DFT results

amorphous hydrogenated silicon carbonitride (a-SiCN:H) containing 39 at.% hydrogen (Si36N22C28H54 model), reaction Si-CH3 + HBr → Si-Br + CH4 of one molecule with one Si-CH3 bond, transition state of attack on Si bonded to 1 N and 3 C, at one 1.88 Å bond chosen for a low-energy TS, the leaving C linked to 3 H and 1 Si with angles of 106°, 112° and 116° to that bond by r2SCAN+rVV10 (remark: the glass is a bond-switching model) → magnitude of the imaginary frequency with all other glass atoms fixed 478 cm^-1, internuclear distance r between the attacked silicon and the leaving carbon 2.10 Å, internuclear distance r between the attacked silicon and the bromine of the attacking molecule 3.57 Å, distance between the Br of the molecule and the transferred H 1.85 Å, interatomic distance between the departing C and the migrating H 1.28 Å